Simulation summary

compound	space group	case	method	remark	result
Ba2SrTi3O9	Pmm2	+2% uniaxial strain along [010], other dimensions held	rigid-ion Morse (force field)	doubtful; without LO-TO splitting	top zone-centre optical mode 689 cm-1
molybdenum cobalt germanide MoCoGe	#189	-	DFT-PBEsol	-	magnetic moment 0.37 μ_B/atom